First-principles data

crystal	symmetry	case	theory	remark	formation energy E_f [eV]
intermetallic Zr3Cu2Zn	Fd-3m, No. 227	Cu_{Zr}^× center, 24-atom host supercell, chemical potentials taken from the elemental phases	revTPSS	doubtful: it includes the strain energy of another functional's geometry	0.5
ordered NbS1.5Se0.5	P-6m2, No. 187	V_{Nb}^× center (site 1 of 3), 36-atom host supercell, chemical potentials taken from the elemental phases	optB88-vdW	doubtful: it includes the strain energy of another functional's geometry	3.9
Cd3ZnSeTe3	R3m	neutral Te-on-Zn antisite, 32-atom cell, from the pure elements	MACE-MPA-0 (machine-learned potential)	-	2.0
Cd5S2SeTe2	Cm, No. 8	V_{S}^× center (site 2 of 2), 30-atom host supercell, chemical potentials taken from the elemental phases	DFT-r2SCAN	-	2.9